First-principles data

formula, symmetry, method, remark, result
Na2TiF6 (sodium titanium fluoride), P-31m, rMS-RPBEl, -, E_form -3.06 eV per atom
Nb2MnVPt4, Cmmm, PBEsol, -, lowest zone-centre optic mode frequency (negative when imaginary) 95.25 1/cm
Ag2MnGeS4, I-4, HISS, -, volume 22.3 A^3/atom
RuPtO4, Cmmm, r2SCAN+SOC, -, density of states within about 0.2 eV of the Fermi energy 0.545 states/eV per atom
LiSrP, P4/nmm, PET-OMat-S (machine-learned potential), -, volume 21.8 A^3/atom
Y2CoPtB (yttrium cobalt platinum boride), P4/mmm, PBEsol, -, density of states within about 0.4 eV of the Fermi energy 0.662 states/eV per atom; highest phonon frequency at q = 0 for the cell used in the calculation 868.6 1/cm
Rb2SrCd2O4, C2/m, r²SCAN, without LO-TO splitting, highest optical phonon frequency at Γ 491 1/cm
Ga4BAs3Sb2, R3m, SG4, -, volume 23.0 A^3/atom